DFT results

| Formula | System | Functional | Remark | Result |
|---|---|---|---|---|
| β-Ga2O3 (space group C2/m) doped with 3.2×10²¹ cm⁻³ Pb (8.33% substitution on the Ga sublattice) | periodic supercell, dopant charge state q = 0, site next to 6 O, undoped r2SCAN cell parameters, site point group m, SOC not included | TASK on r²SCAN geometries | not checked against measurements; its carriers are neither clearly free nor bound | supercell magnetic moment per dopant atom 0.98 μB; site-projected magnetic moment of Pb 0.37 μB; magnetic moment on the nearest neighbors of Pb 0.61 μB |
| β-Ga2O3 (space group C2/m) doped with 1.6×10²¹ cm⁻³ Te (4.17% substitution on the Ga sublattice) | periodic supercell, dopant charge state q = 0, site next to 6 O, undoped r2SCAN cell parameters, site point group m, SOC not included | HSE06 on r²SCAN geometries | not checked against measurements; another form is close in energy, and other methods may prefer it | supercell magnetic moment per dopant atom 1 μB; site-projected magnetic moment of Te 0.52 μB; magnetic moment on the nearest neighbors of Te 0.26 μB |